{"formula": "Ni8PtZr3", "sg": "No. 160", "xc": "DFT (r2SCAN)", "permittivity at 633 nm (ε1)": -9.6, "permittivity at 633 nm (ε2)": 27}
{"formula": "C2H5ClZn", "sg": "No. 61", "xc": "hybrid DFT (HSE06)", "calculated band gap [eV]": 4.8}
{"formula": "Co2F7Rb2Tl", "sg": "No. 44", "xc": "r2SCAN+U", "mean spins with what they induce (Co) [μB]": 3}
{"formula": "PrPdHg", "sg": "P-62m", "xc": "DFT (r2SCAN)", "width of hyperbolic range [eV]": 0.00, "mean interband ε2 from 800 to 2500 nm": 40}